We ran RPBE//r2SCAN+rVV10 on the reaction O(surface) + 2 HBr(g) → 2 Br(surface) + H2O(g) on La2O3(0001) (hexagonal), starting from the bare surface, with 3.3 O per square nanometre exchanged for 2 Br apiece (1.20 nm² surface cell) (remark: not checked against measurements; a rebuilt layer, which a real surface needn't reach) and found that its mean ΔE_rxn from zero up to this coverage is -2.35 eV and its incremental reaction energy, averaged from 1.7 per nm² up to this coverage is -2.80 eV.
When In-Ga-O in the amorphous phase (In:Ga at. ratio 1:1) (without defects) is calculated with r2SCAN with semicore states (remark: such values missed their lab check; a learned potential made the glass), the mean size of the quadrupole coupling C_Q of ⁷¹Ga, highest of 8 quenched samples is 19.1 MHz and the 1σ of the mean absolute ⁷¹Ga C_Q over 8 quenched samples is 0.9 MHz.
We ran DFT (r2SCAN) on an isolated 3.1 nm thick (110) slab of AlPt (space group P2_13) (54-layer slab, Al-terminated on both sides, surface layer 0.65 Å above the next Al/Pt layer before relaxation) and found that its density of states at the Fermi level is 0.212 states/(eV atom).
When a single Au adatom on F-terminated Si(111) (one F per surface Si atom) is calculated with r2SCAN+rVV10 (remark: the adatom is metastable, as it's lower once it enters or rearranges the surface; may depend on the cell and k-mesh; an idealized termination), the distance to the closest Si atom at the energetically most favorable site is 2.45 Å, the vertical distance above the outermost atom of the clean surface, at the minimum-energy site is -1.09 Å and the adatom spin moment magnitude (Hirshfeld) at the preferred adsorption site is 0.14 μB.
We ran rev-vdW-DF2 on Ti(C6H6)2 adsorbed on Si-terminated C54-TiSi2(111) precovered with 17.6 Ti per nm² (1.82 nm² cell) (remark: this method missed its lab check on clean surfaces; it may split as it lands) and found that its adsorption energy, with more negative values meaning stronger binding is -3.45 eV and its change in adsorption energy relative to the clean surface (positive = weaker binding) is -2.39 eV.
We ran r2SCAN+rVV10 on a rearranged form of fluorinated α-Al2O3(1-102), with terminal F and bridging F, after replacing 1.6 O per nm² by 2 F each (1.22 nm² surface cell) (remark: a rebuilt layer, which a real surface needn't reach) and found that its mean Bader charge on the unmodified surface, lifted Al bonded to 2 added F is 2.62 e, its final mean Bader charge on lifted surface Al with 2 bonds to added F is 2.62 e, its mean length of the intact back bonds to F before the modification (lifted surface Al bonded to 2 F of the added atoms) is 1.814 Å and its mean length of the intact back bonds to F after the modification (lifted surface Al bonded to 2 F of the added atoms) is 1.767 Å.
When the reaction 4 Zn(C2H5)2(g) + WOF4(g) → W(s) + 4 Zn(C2H5)F(g) + 7/2 C2H4(g) + CO(g) + 3 H2(g) is calculated with r2SCAN+rVV10//rev-vdW-DF2 (remark: this method missed its lab check, putting depositions too far uphill), the E_elec(products) − E_elec(reactants) is 5.83 eV, the reaction free energy at 200 °C with each gas at 1 bar is 0.81 eV, the reaction free energy at 300 °C with each gas at 1 bar is -0.07 eV and the reaction free energy at 400 °C with each gas at 1 bar is -0.94 eV.
We ran r2SCAN-D4/SMD//B3LYP-D4 on SiF3–OSi(OH)3 + H2O (aqueous Si–O cleavage assisted by HF, SiO2 cluster model) (explicit solvation by 3 further H2O, 1 mol dm⁻³ etchant, by an associative mechanism) (remark: this method missed its lab check; another of the molecules may react from a side branch more easily) and found that its ΔG‡ at 25 °C (maximum rise in G from the reactants or any prior minimum) is 29.2 kJ/mol and its base-10 logarithm of the per-bond Eyring rate in s⁻¹ at 25 °C and an etchant concentration of 1 mol L⁻¹ is 7.7.
When the band of the O-H stretch of OH bonded to Hf and Zr (one mode per cell) at the reacting site after the step Zr-O-H* + Hf(NMe2)4 → Zr-O-Hf(NMe2)3* + HNMe2 (earlier: ZrCl4 binds at O-H and loses Cl as HCl, then H2O replaces the grafted group's Cl with OH, releasing HCl (three times)) on low-cristobalite SiO2(101) (single-silanol coverage: 4.9 nm⁻²) (cell area 1.6 nm²) is calculated with r2SCAN+rVV10 (remark: not checked against measurements; the product may have lower forms), the absolute IR intensity A per cell (E-field perpendicular to the surface) is 1.1 km/mol.
When the etch step NF3(g) → F (on 1 Ti) + F (on 2 Ti) + NF (on 1 O), which frees NOF, with the surface's Ti-O and Ti-O parted (NF3 breaking its N-F bond) on bare anatase TiO2(101) (1.16 nm² surface cell) is calculated with r2SCAN+rVV10, the zero-point energy contribution to the activation energy from the adsorbed state is -0.06 eV, the ΔZPE‡ (separated reactants → TS) is -0.02 eV, the ZPE contribution to the adsorption energy of the unreacted adsorbed state is 0.04 eV and the ZPE correction to the reaction energy (separated reactants → product) is -0.02 eV.
We ran optB88-vdW//rev-vdW-DF2 on CH3CH(CH2)CH3 ligand loss, Al(CH3CH(CH2)CH3)2(C5H4Et)(ads) → Al(CH3CH(CH2)CH3)(C5H4Et)(ads) + CH3CH(CH2)CH3(ads), on the mixed Al/Ir-terminated IrAl(110) surface (remark: the same calculation in rev-vdW-DF2 missed its lab check; an adsorbate's ring lies on the surface, and has nearly left its metal; only an estimate, as no saddle converged) and found that its forward barrier E_a,fwd, referenced to the adsorbed reactant is 0.56 eV.
We ran RPBE on r2SCAN geometries on dissolved Sn in TaSi2 (space group P6222) (rich limits set by the pure elements or spontaneous vacancies, ignoring other compounds) (remark: not checked against measurements) and found that its equilibrium activation energy for diffusion by the interstitial mechanism, relative to its most stable site (Ta-rich limit) is 6.63 eV and its equilibrium activation energy for diffusion by the interstitial mechanism, relative to its most stable site (Si-rich limit) is 5.96 eV.
When adsorbed CH3CHOH on Ir(111) with preadsorbed CO at 7.8 per nm² (surface cell area 1.03 nm²) is calculated with optB88-vdW//rev-vdW-DF2 (remark: the same calculation in rev-vdW-DF2 missed its lab check on clean surfaces; the layer rearranges into a higher form than its reference, and a lower one may exist), the formation energy relative to CH4(g), H2O(g) and H2(g) is 1.62 eV and the change in adsorption energy relative to the clean surface (positive = weaker binding) is 0.50 eV.
When an In atom (with a share of the trapped electrons; neighbours O at 2.08, 2.13, 2.27 and 2.44 Å; nearest metal In at 2.90 Å; 1.73 Å from the defect) at an O vacancy (charge 0; the missing O was bonded to 3 In; nearest metals In at 1.7 Å, In at 2.1 Å, In at 2.5 Å, In at 3.1 Å and In at 3.1 Å) in a-In–Ga–Zn–O with cation ratio In:Ga:Zn = 4:1:1 is calculated with HSE06 ΔSCF on r2SCAN geometries (remark: not checked against measurements; a learned potential made the glass; it may ionize in a larger cell), the In 3d XPS binding energy shift vs. the mean over In atoms in the defect-free film is -0.32 eV.
When a Ga atom (with a share of the trapped electrons; neighbours O at 1.97, 2.01 and 2.04 Å; nearest metal Zn at 2.90 Å; 1.65 Å from the defect) at an O vacancy with one H 3.1 Å away (charge -1; as H on metal; the missing O was bonded to 3 Ga; the metals nearest to the vacant site are Ga at 1.6 Å, Ga at 2.3 Å, Ga at 2.6 Å, Ga at 3.0 Å and Zn at 3.2 Å) in a-In–Ga–Zn–O with cation ratio In:Ga:Zn = 1:4:1 is calculated with LAK on r2SCAN geometries (remark: such values missed their lab check; a learned potential made the glass; it may ionize in a larger cell; metals trap two of the electrons, and in HSE06 such forms are almost never as stable as charge +1; includes a lasting rearrangement of the glass), the ⁷¹Ga C_Q is -22.7 MHz and the quadrupolar asymmetry parameter η_Q is 0.08.
We ran r2SCAN on HSE06 geometries on the tantalum–scandium complex (Ta_Hf–Sc_Hf) in baddeleyite-type HfO2 (charge -1, spin 1/2, about C1 symmetry, nucleus: O with 3 Hf at 2.13 to 2.25 Å and 1 Ta at 2.18 Å, 2.18 Å from the atom with the most spin) (remark: in a test radical the isotropic part was over 25% off the all-electron value) and found that its a_iso(¹⁷O) is -3.39 MHz and its A_dip(¹⁷O) (A∥ = A_iso + 2A_dip) is -4.16 MHz.